Simulation summary

## Ti$_5$Al$_2$C$_2$N (space group R$\bar{3}$m, rhombohedral), Nb on the Ti site (next to 3 C), 1 in 20
DFT (r2SCAN) results
DOS within ~0.4 eV of E$_F$: 0.366 states/eV per atom

## SnSiGe2C (space group Cm)
BLYP results
DOS within ~0.4 eV of E$_F$: 0.126 states/eV per atom

## NiAuTe$_4$ (space group P2/m, monoclinic), neutral vacant Te site (4-fold site), 24-atom cell
HSEsol results
DOS within ~0.4 eV of E$_F$: 0.363 states/eV per atom

## IrCoNi$_2$Al$_4$ (space group Pmm2, orthorhombic)
DFT (r2SCAN) results
remark: doubtful: the average over energy may be far from the value at the Fermi level itself, and can even change the other way
DOS within ~0.4 eV of E$_F$: 0.449 states/eV per atom

## Ta$_4$NbMo$_2$C$_7$ (space group Cm, monoclinic), W on the Mo site (site 1 of 2), 1 in 6
r2SCAN+rVV10 results
DOS within ~0.4 eV of E$_F$: 0.364 states/eV per atom

## CaLa$_2$SbN (space group P4/mmm, tetragonal), neutral O interstitial defect, 30-atom cell
DFT (LDA) results
DOS within ~0.4 eV of E$_F$: 0.589 states/eV per atom

## Mg$_3$LaAl$_8$ (space group P3, trigonal), neutral Mg-on-Al antisite defect (site 2 of 4), 36-atom cell
DFT (r2SCAN) results
DOS within ~0.4 eV of E$_F$: 0.405 states/eV per atom

## CaTi2In2Ga2 (space group Imm2)
r2SCAN+SOC results
DOS within ~0.4 eV of E$_F$: 0.731 states/eV per atom
ΔH$_{mix}$ relative to CaTi$_2$Ga$_4$ (I4/mmm) and CaTi$_2$In$_4$ (I4/mmm): 33.95 meV/atom

## CsVS$_3$ (space group P$\bar{1}$, triclinic), Ba on the Cs site, 25% Ba
DFT (r2SCAN) results
DOS within ~0.4 eV of E$_F$: 0.236 states/eV per atom
near-E$_F$ spin polarization: 79.35 %
total spin moment per cell: 5 μ_B
maximum local spin moment: 1.196 μ_B

## W2MoVTe8 (space group Pmm2)
DFT (LDA) results
DOS within ~0.4 eV of E$_F$: 0.417 states/eV per atom
near-E$_F$ spin polarization: -7.01 %
maximum local spin moment: 0.465 μ_B

## Ba$_4$SrCa$_2$ (space group R$\bar{3}$m, rhombohedral)
r2SCAN+SOC results
DOS within ~0.4 eV of E$_F$: 1.340 states/eV per atom

## Ca$_7$Sn$_2$GeN$_2$ (space group Cmmm, orthorhombic), neutral Sn-on-Ca antisite defect (site 1 of 4), 24-atom cell
DFT (r2SCAN) results
DOS within ~0.4 eV of E$_F$: 0.190 states/eV per atom

## BaIrNiSi$_2$ (space group I$\bar{4}$m2, tetragonal), Co on the Ni site, 1 in 5
DFT (LDA) results
DOS within ~0.4 eV of E$_F$: 0.529 states/eV per atom

## luzonite (Cu$_3$AsS$_4$), Se on the Cu site (site 1 of 2), 1 in 12
DFT (r2SCAN) results
DOS within ~0.4 eV of E$_F$: 0.387 states/eV per atom

## PdAuAgIn (space group I$\bar{4}$m2, tetragonal)
hybrid DFT (HSE06) results
DOS within ~0.4 eV of E$_F$: 0.294 states/eV per atom

## V$_2$MoRu$_3$ (space group P4/mmm, tetragonal), neutral vacant Ru site (14-fold site), 24-atom cell
DFT-PBEsol results
DOS within ~0.4 eV of E$_F$: 0.963 states/eV per atom

## Sc$_2$MnPt$_9$ (space group P4/mmm, tetragonal), neutral N interstitial defect, 24-atom cell
EV93 results
DOS within ~0.4 eV of E$_F$: 0.611 states/eV per atom
near-E$_F$ spin polarization: 14.83 %
total spin moment per cell: 8.99 μ_B
maximum local spin moment: 3.859 μ_B

## SrPd$_4$Si (space group Pmma, orthorhombic)
hybrid DFT (HSE06) results
DOS within ~0.4 eV of E$_F$: 0.251 states/eV per atom

## K$_3$TiTa$_2$O$_9$ (space group P$\bar{3}$m1, trigonal), neutral Ti-on-Ta antisite defect, 30-atom cell
hybrid DFT (HSE06) results
DOS within ~0.4 eV of E$_F$: 0.370 states/eV per atom

## TiTaNi2Si2 (space group Amm2), neutral Ti vacancy, 24-atom cell
hybrid DFT (HSE06) results
DOS within ~0.4 eV of E$_F$: 0.474 states/eV per atom

## Y$_2$TeS (space group R3m, rhombohedral), I on the Te site, 1 in 13
hybrid DFT (HSE06) results
remark: doubtful: the average over energy may be far from the value at the Fermi level itself, and can even change the other way
DOS within ~0.4 eV of E$_F$: 0.316 states/eV per atom

## Ta6W5Al (space group C2/m), Zr substituting for W (site 3 of 3), 1 in 10
DFT-PBEsol results
DOS within ~0.4 eV of E$_F$: 0.730 states/eV per atom

## Pt4PdCu7 (space group P-3m1), Mn substituting for Cu (site 1 of 4), 14.3% Mn
TPSS results
DOS within ~0.4 eV of E$_F$: 0.523 states/eV per atom
near-E$_F$ spin polarization: -3.77 %
total spin moment per cell: 4.097 μ_B
maximum local spin moment: 3.502 μ_B

## PdNiZn$_5$ (space group P4/mmm, tetragonal), Au on the Zn site (14-fold site), 1 in 20
DFT (r2SCAN) results
DOS within ~0.4 eV of E$_F$: 0.346 states/eV per atom